Q: What does r²SCAN give for Y2Ni3Si5 in Ibam?
A: The electrons per atom (filled shells, Y 4d) is 2.4, the band centre from the Fermi level (filled shells, Y 4d) is -3.30 eV, the electrons per atom (filled shells, Ni 3d) is 8.9, the band centre from the Fermi level (filled shells, Ni 3d) is -2.84 eV, the electrons per atom (filled shells, Si 3p) is 2.9 and the band centre from the Fermi level (filled shells, Si 3p) is -4.29 eV.